formula, case, functional, remark, conduction-band offset from the electrode Fermi level (P away from the interface) [eV], Φn (P pointing toward the interface) [eV], hole SBH at the interface on the tail side of the polarization vector [eV], hole barrier height for polarization directed toward the interface [eV]
T-phase (P4mm) PbTiO3 (001) layer between two grounded Pt (001) contacts, "17 cation planes thick, ending in TiO2, fcc Pt strained to fit the film, abrupt single-domain model, with Hf in place of all the outermost cations at its top interface, polarized toward the top interface", TASK on r²SCAN+rVV10 geometries, the same calculation in HSE06 missed its lab check, 1.36, 1.95, 1.23, 0.64
SrRuO3/t-PbTiO3 (P4mm)/SrRuO3 (001) junction with RuO2-terminated electrodes at zero bias (short circuit), "film: 17 cation layers, termination: PbO, biaxial strain: -2%, electrodes: SrRuO3 (cubic perovskite) strained to the film, model: abrupt single-domain", RPBE on r²SCAN+rVV10 geometries, "the same calculation in HSE06 missed its lab check; sensitive to spin; carriers spilled into the film in r2SCAN+rVV10, so barriers and fields reflect a pinned band edge, not the interface", 1.30, -0.31, 0.48, 2.09
shorted FeCAP made of (001)-oriented Pca21 Hf0.5Zr0.5O2 and W(110) electrodes, "8 cation planes thick, ordered alloy, bcc W strained to fit the film, single domain, polarization counted from cubic fluorite, with Si in place of all the outermost cations at its top interface, polarized toward the top interface", TASK on r²SCAN+rVV10 geometries, the same calculation in HSE06 missed its lab check, 1.84, 1.51, 3.51, 3.84
SrRuO3/t-BaTiO3 (P4mm)/SrRuO3 (001) junction with SrO-terminated electrodes at zero bias (short circuit), "film: 17 cation layers, termination: TiO2, biaxial strain: -1%, electrodes: SrRuO3 (cubic perovskite) strained to the film, model: abrupt single-domain", r²SCAN+rVV10, "the same calculation in HSE06 missed its lab check; sensitive to spin; a band edge is near the Fermi level in r2SCAN+rVV10, so carriers may spill into the film", 1.25, 0.25, 0.99, 1.98
shorted FeCAP made of (001)-oriented Pca21 Hf0.5Zr0.5O2 and Mo(110) electrodes, "8 cation planes thick, ordered alloy, bcc Mo strained to fit the film, abrupt single-domain model, polarization counted from cubic fluorite, with Ta in place of all the outermost cations and 1/2 O added for each outermost cation at its top interface, polarized toward the top interface", r²SCAN+rVV10, the same calculation in HSE06 missed its lab check, 1.64, 1.24, 2.97, 3.37
shorted FeCAP made of (111)-oriented Pca21 Hf0.5Zr0.5O2 and Ru(0001) electrodes, "6 cation planes thick, ordered alloy, hcp Ru strained to fit the film, abrupt single-domain model, polarization counted from cubic fluorite, with Si in place of all the outermost cations at its top interface, polarized toward the top interface", HSE06 band edges on the r²SCAN+rVV10 line-up, this method missed its lab check; the film became distorted at an interface, 2.28, 2.75, 3.36, 2.89
wurtzite Al0.67Sc0.33N(0001) capacitor with short-circuited Al(111) electrodes, "8 cation planes thick, ordered alloy with zigzag chains of the rarer cation, fcc Al strained to fit the film, abrupt single-domain model, with 2/3 N added for each outermost cation at its top interface, polarized toward the top interface", RPBE on r²SCAN+rVV10 geometries, the same calculation in HSE06 missed its lab check; an electrode reconstructed, 0.83, 0.85, 2.19, 2.17
a shorted capacitor of wurtzite Al0.67Sc0.33N (0001) between Pt(001) electrodes, "8 cation planes thick, ordered alloy with zigzag chains of the rarer cation, fcc Pt strained to fit the film, abrupt single-domain model", r²SCAN+rVV10, the same calculation in HSE06 missed its lab check; the electrode is strained by up to 5.8%, 1.83, 2.03, 1.36, 1.16